Within HSE06 (partly with r²SCAN force constants) + T-matrix and Boltzmann transport, a substitutional F impurity at the As site (F_As) in cubic AlAs (BTE-RTA, T = 300 K, off-centre F with q = +2, n_def = 1 × 10^20 cm^-3, phonon–electron scattering omitted) (remark: the same calculation in r2SCAN missed its lab check on dopants that give free carriers; the defect's scattering is probably a little low) is found to have a frequency up to which the spectral thermal conductivity integrates to 50% of κ_lat of 1.4 THz and a phonon MFP Λ at κ_cum/κ_L = 50% of 350 nm.
A substitutional As impurity at the O site (As_O) in β-Ga2O3 (C2/m, monoclinic) (3-fold O site (bonded to 2 tetrahedral Ga), q = -1, off-site As, without phonon–carrier scattering, defect density 1e20 cm⁻³, within the RTA at 300 K) was studied in r²SCAN + T-matrix and Boltzmann transport (remark: this method missed its lab check on dopants that give free carriers; the defect's scattering is probably a little low), where its frequency up to which the spectral thermal conductivity integrates to 50% of κ_lat equals 2.0 THz and its phonon MFP Λ at κ_cum/κ_L = 50% equals 84 nm.
Within r²SCAN + T-matrix and Boltzmann transport, a substitutional Ga impurity at the Al site (Ga_Al) in AlSb (aluminum antimonide) (F-43m, cubic) (charge state 0, defect concentration 1×10²⁰ cm⁻³, T = 300 K, within the RTA) (remark: this method missed its lab check) is found to have a frequency up to which the spectral thermal conductivity integrates to 50% of κ_lat of 1.7 THz and a phonon MFP Λ at κ_cum/κ_L = 50% of 250 nm.
Within HSE06 (partly with r²SCAN force constants) + T-matrix and Boltzmann transport, the Hf vacancy in m-HfO2 (defects of charge -4 at 1×10²⁰ cm⁻³, 300 K, single-mode relaxation time approximation, no scattering by free electrons or holes) (remark: the same calculation in r2SCAN missed its lab check on dopants that give free carriers; the defect's scattering is probably a little low; the change in the bonds probably reaches beyond the atoms calculated; the host's anharmonic force constants fit less well than usual; a lower structure may have been missed; this charge state may not be the stable one) is found to have a frequency up to which the spectral thermal conductivity integrates to 50% of κ_lat of 2.0 THz and a phonon MFP Λ at κ_cum/κ_L = 50% of 26 nm.
Within HSE06 (partly with r²SCAN force constants) + T-matrix and Boltzmann transport, C on N's site in wurtzite AlN (P63mc) (neutral, 1 unpaired electron, 1e20 defects/cm³, 300 K, relaxation-time approximation) (remark: the same calculation in r2SCAN missed its lab check; leaves out scattering by the defect's spin or reorientation; from a small supercell, whose images affect the defect strongly) is found to have a frequency up to which the spectral thermal conductivity integrates to 50% of κ_lat of 5.4 THz and a phonon MFP Λ at κ_cum/κ_L = 50% of 100 nm.
A substitutional Sc atom (Sc_Si) in c-Si (BTE-RTA, T = 300 K, off-centre Sc with q = +1, n_def = 1 × 10^20 cm^-3, phonon–electron scattering omitted) was studied in HSE06 (partly with r²SCAN force constants) + T-matrix and Boltzmann transport (remark: the same calculation in r2SCAN missed its lab check on dopants that give free carriers; rough, as its electronic state depends on the k-points; rough, as it relaxed to another structure than r2SCAN's; that move may be an artifact of one k-point; rough, as its distortion may be an artifact of one k-point), where its frequency up to which the spectral thermal conductivity integrates to 50% of κ_lat equals 1.0 THz and its phonon MFP Λ at κ_cum/κ_L = 50% equals 1800 nm.
A substitutional Hf impurity at the Si site (Hf_Si) in 4H-SiC (4H polytype, quasi-cubic Si site, charge q = 0, defect density 1 × 10²⁰ cm⁻³, T = 300 K, within the RTA) was studied in PBEsol (partly with r²SCAN force constants) + T-matrix and Boltzmann transport (remark: the same calculation in r2SCAN missed its lab check; from a small supercell, whose images affect the defect strongly), where its frequency up to which the spectral thermal conductivity integrates to 50% of κ_lat equals 6.0 THz and its phonon MFP Λ at κ_cum/κ_L = 50% equals 81 nm.
A substitutional Ni impurity at the Ga site (Ni_Ga) in wurtzite GaN (P63mc, hexagonal) (charge q = 0, 2S = 3, n_def = 1×10²⁰ cm⁻³, T = 300 K, BTE-RTA) was studied in r²SCAN + T-matrix and Boltzmann transport (remark: this method missed its lab check; leaves out scattering by the defect's spin or reorientation), where its frequency up to which the spectral thermal conductivity integrates to 50% of κ_lat equals 3.2 THz and its phonon MFP Λ at κ_cum/κ_L = 50% equals 410 nm.
Within r²SCAN + T-matrix and Boltzmann transport, the In vacancy in ZB InP (defects of charge -3 at 1×10²⁰ cm⁻³, 300 K, single-mode relaxation time approximation, no scattering by free electrons or holes) (remark: this method missed its lab check on dopants that give free carriers; the defect's scattering is probably a little low; the change in the bonds probably reaches beyond the atoms calculated; a lower structure may have been missed; this charge state may not be the stable one) is found to have a frequency up to which the spectral thermal conductivity integrates to 50% of κ_lat of 0.76 THz and a phonon MFP Λ at κ_cum/κ_L = 50% of 660 nm.
Within r²SCAN + T-matrix and Boltzmann transport, a substitutional Ca impurity at the Al site (Ca_Al) in alpha-Al2O3 (defects of charge -1 at 1×10²⁰ cm⁻³, 300 K, single-mode relaxation time approximation, no scattering by free electrons or holes) (remark: this method missed its lab check on dopants that give free carriers; the defect's scattering is probably a little low) is found to have a frequency up to which the spectral thermal conductivity integrates to 50% of κ_lat of 4.2 THz and a phonon MFP Λ at κ_cum/κ_L = 50% of 55 nm.
Within r²SCAN + T-matrix and Boltzmann transport, an O interstitial (O_i) in ZB GaAs (defects of charge -2 at 1×10²⁰ cm⁻³, 300 K, single-mode relaxation time approximation, no scattering by free electrons or holes) (remark: this method missed its lab check on dopants that give free carriers; the defect's scattering is probably a little low) is found to have a frequency up to which the spectral thermal conductivity integrates to 50% of κ_lat of 1.3 THz and a phonon MFP Λ at κ_cum/κ_L = 50% of 280 nm.
Within PBEsol (partly with r²SCAN force constants) + T-matrix and Boltzmann transport, a substitutional W impurity at the B site (W_B) in cubic BAs (F-43m, cubic) (defect charge -1, off-center W resembling an interstitial next to a vacancy, scattering by free carriers excluded, 1e20 defects per cm³, at 300 K within the RTA) (remark: the same calculation in r2SCAN missed its lab check on dopants that give free carriers; rough, as its electronic state depends on the k-points; sensitive to a small gap between the defect's levels) is found to have a frequency up to which the spectral thermal conductivity integrates to 50% of κ_lat of 0.99 THz and a phonon MFP Λ at κ_cum/κ_L = 50% of 2100 nm.
A substitutional Sb impurity at the Ga site (Sb_Ga) in cubic GaP (defects of charge +2 at 1×10²⁰ cm⁻³, 300 K, single-mode relaxation time approximation, no scattering by free electrons or holes) was studied in r²SCAN + T-matrix and Boltzmann transport (remark: this method missed its lab check on dopants that give free carriers; the defect's scattering is probably a little low), where its frequency up to which the spectral thermal conductivity integrates to 50% of κ_lat equals 1.7 THz and its phonon MFP Λ at κ_cum/κ_L = 50% equals 590 nm.
A Mn interstitial (Mn_i) in C (Fd-3m, cubic) (defects of charge +1 at 1×10²⁰ cm⁻³, 300 K, single-mode relaxation time approximation, no scattering by free electrons or holes) was studied in HSE06 (partly with r²SCAN force constants) + T-matrix and Boltzmann transport (remark: the same calculation in r2SCAN missed its lab check on dopants that give free carriers; from a small supercell, whose images affect the defect strongly), where its frequency up to which the spectral thermal conductivity integrates to 50% of κ_lat equals 3.5 THz and its phonon MFP Λ at κ_cum/κ_L = 50% equals 860 nm.
B on Zn's site in zinc-blende ZnSe (F-43m) (charge +1, no free-carrier scattering, 1e20 defects/cm³, 300 K, relaxation-time approximation) was studied in PBEsol (partly with r²SCAN force constants) + T-matrix and Boltzmann transport (remark: the same calculation in r2SCAN missed its lab check on dopants that give free carriers; the defect's scattering is probably a little low), where its frequency up to which the spectral thermal conductivity integrates to 50% of κ_lat equals 1.1 THz and its phonon MFP Λ at κ_cum/κ_L = 50% equals 210 nm.
Within HSE06 (partly with r²SCAN force constants) + T-matrix and Boltzmann transport, a substitutional Mn impurity at the Si site (Mn_Si) in β-Si3N4 (300 K, defect conc. 1E20/cm3, q = -2, 5 unpaired e⁻, relaxation-time approx., excl. free-carrier scattering) (remark: the same calculation in r2SCAN missed its lab check on dopants that give free carriers; the defect's scattering is probably a little low; leaves out scattering by the defect's spin or reorientation; may not be converged in the phonon mesh; this method makes the pure crystal's conductivity far too high) is found to have a frequency up to which the spectral thermal conductivity integrates to 50% of κ_lat of 2.6 THz and a phonon MFP Λ at κ_cum/κ_L = 50% of 520 nm.
Within HSE06 (partly with r²SCAN force constants) + T-matrix and Boltzmann transport, a substitutional Sn impurity at the In site (Sn_In) in wurtzite InN (P63mc, hexagonal) (defects of charge +1 at 1×10²⁰ cm⁻³, 300 K, single-mode relaxation time approximation, no scattering by free electrons or holes) (remark: the same calculation in r2SCAN missed its lab check on dopants that give free carriers; the defect's scattering is probably a little low) is found to have a frequency up to which the spectral thermal conductivity integrates to 50% of κ_lat of 2.3 THz and a phonon MFP Λ at κ_cum/κ_L = 50% of 250 nm.
A substitutional P impurity at the Mg site (P_Mg) in MgO (magnesium oxide) (Fm-3m, cubic) (defects of charge +1 at 1×10²⁰ cm⁻³, 300 K, single-mode relaxation time approximation, no scattering by free electrons or holes) was studied in r²SCAN + T-matrix and Boltzmann transport (remark: this method missed its lab check on dopants that give free carriers; the defect's scattering is probably a little low), where its frequency up to which the spectral thermal conductivity integrates to 50% of κ_lat equals 5.2 THz and its phonon MFP Λ at κ_cum/κ_L = 50% equals 31 nm.
A substitutional B impurity at the Zr site (B_Zr) in monoclinic ZrO2 (P21/c, monoclinic) (defect charge -1, off-center B resembling an interstitial next to a vacancy, scattering by free carriers excluded, 1e20 defects per cm³, at 300 K within the RTA) was studied in HSE06 (partly with r²SCAN force constants) + T-matrix and Boltzmann transport (remark: the same calculation in r2SCAN missed its lab check on dopants that give free carriers; the defect's scattering is probably a little low; the host's anharmonic force constants fit less well than usual), where its frequency up to which the spectral thermal conductivity integrates to 50% of κ_lat equals 2.6 THz and its phonon MFP Λ at κ_cum/κ_L = 50% equals 26 nm.
Within PBEsol (partly with r²SCAN force constants) + T-matrix and Boltzmann transport, Y on B's site in zinc-blende BP (F-43m) (neutral, Y relaxed off the site, 1e20 defects/cm³, 300 K, relaxation-time approximation) (remark: the same calculation in r2SCAN missed its lab check; may not be converged in the phonon mesh; from a small supercell, whose images affect the defect strongly) is found to have a frequency up to which the spectral thermal conductivity integrates to 50% of κ_lat of 4.7 THz and a phonon MFP Λ at κ_cum/κ_L = 50% of 92 nm.
A substitutional vanadium impurity at the In site in ZnInGaO4 (zinc indium gallium oxide) (R3m, rhombohedral) (ordered structure, +2 charge state, defect concentration 1×10²⁰ cm⁻³, 300 K, RTA, electron-phonon scattering neglected) was studied in HSE06 (partly with r²SCAN force constants) + T-matrix and Boltzmann transport (remark: the same calculation in r2SCAN missed its lab check on dopants that give free carriers; the defect's scattering is probably a little low; the change in the bonds probably reaches beyond the atoms calculated; the real, disordered material conducts heat much less well), where its frequency up to which the spectral thermal conductivity integrates to 50% of κ_lat equals 1.3 THz and its phonon MFP Λ at κ_cum/κ_L = 50% equals 230 nm.
Within PBEsol (partly with r²SCAN force constants) + T-matrix and Boltzmann transport, Ca on Zn's site in wurtzite ZnO (P63mc) (neutral, 1e20 defects/cm³, 300 K, relaxation-time approximation) (remark: the same calculation in r2SCAN missed its lab check) is found to have a frequency up to which the spectral thermal conductivity integrates to 50% of κ_lat of 2.0 THz and a phonon MFP Λ at κ_cum/κ_L = 50% of 110 nm.
A substitutional Ca impurity at the Si site (Ca_Si) in zinc-blende GeSi (modeled as ordered, 1 x 10^20 uncharged defects per cm^3, with off-centering of the calcium atom, within the RTA at 300 K) was studied in PBEsol (partly with r²SCAN force constants) + T-matrix and Boltzmann transport (remark: the same calculation in r2SCAN missed its lab check; rough, as its electronic state depends on the k-points; the real, disordered material conducts heat much less well; rough, as an atom is too loosely held to be harmonic; rough, as it relaxed to another structure than r2SCAN's; that move may be an artifact of one k-point; rough, as its distortion may be an artifact of one k-point; sensitive to a small gap between the defect's levels), where its frequency up to which the spectral thermal conductivity integrates to 50% of κ_lat equals 1.8 THz and its phonon MFP Λ at κ_cum/κ_L = 50% equals 73 nm.
Within HSE06 (partly with r²SCAN force constants) + T-matrix and Boltzmann transport, a B interstitial (B_i) in diamond-cubic Ge (defects of charge +1 at 1×10²⁰ cm⁻³, 300 K, single-mode relaxation time approximation, no scattering by free electrons or holes) (remark: the same calculation in r2SCAN missed its lab check on dopants that give free carriers; from a small supercell, whose images affect the defect strongly) is found to have a frequency up to which the spectral thermal conductivity integrates to 50% of κ_lat of 1.0 THz and a phonon MFP Λ at κ_cum/κ_L = 50% of 1100 nm.